Simulation summary

Formula  Symmetry  Functional  Result
CaSn2F6  P1  r²SCAN+rVV10, an upper bound  E_nonpolar − E_polar -4.3 meV per atom
KOH·H2O  Cm  r²SCAN+rVV10, an upper bound  E_nonpolar − E_polar 84.6 meV per atom; ferroelectric switching barrier 84.6 meV per atom